Calculated properties

## CuAu-ordered InGaSb2 (P-4m2), 1 + 1 superlattice
PET-OMat-S (machine-learned potential) results
bulk modulus: 39 GPa